Computed values

| crystal | symmetry | functional | remark | result |
|---|---|---|---|---|
| ordered AlAs₀.₂Sb₀.₈ | I4̄ | PBEsol | - | orientationally averaged effective hole mass (harmonic average) 0.186 m_0; G_VRH 30.49 GPa; Young's modulus E in the Hill approximation 77.61 GPa; elastic stiffness constant C11 91.47 GPa; elastic stiffness constant C12 36.35 GPa |
| Cd2Ge2PSbAs2 | C2 | HSE06 | - | orientationally averaged effective hole mass (harmonic average) 0.088 m_0 |
| TlHGeF6 | P1 | r²SCAN | doubtful | orientationally averaged effective hole mass (harmonic average) 2.245 m_0 |
| LiScC | F-43m | PBEsol | - | orientationally averaged effective hole mass (harmonic average) 0.911 m_0; G_VRH 67.32 GPa; Young's modulus E in the Hill approximation 168.3 GPa; elastic stiffness constant C11 261.2 GPa; elastic stiffness constant C12 37.51 GPa |
| NaGaSnS4 | I-4 | r²SCAN | - | orientationally averaged effective hole mass (harmonic average) 0.950 m_0 |
| Ag₂Cl₆PbSn | R3 | HSE06 | - | orientationally averaged effective hole mass (harmonic average) 2.022 m_0 |
| CsF₃K₂ | P3̄m1 | N12 | doubtful | orientationally averaged effective hole mass (harmonic average) 4.786 m_0 |
| AlAuHf | F4̄3m | HLE17 | - | orientationally averaged effective hole mass (harmonic average) 0.211 m_0 |
| LiBeP | R-3m | r2SCAN+D3(BJ) | - | orientationally averaged effective hole mass (harmonic average) 0.340 m_0 |
| AgGa₂KS₄ | I4̄2m | PBEsol | doubtful | orientationally averaged effective hole mass (harmonic average) 1.495 m_0 |
| Ga₆Si₅ | R3̄c | PBEsol | doubtful: the gap is so narrow that the bands may be inverted | orientationally averaged effective hole mass (harmonic average) 0.188 m_0 |
| PS₂Sb₂ | C2/m | r2SCAN+SOC | - | orientationally averaged effective hole mass (harmonic average) 0.427 m_0 |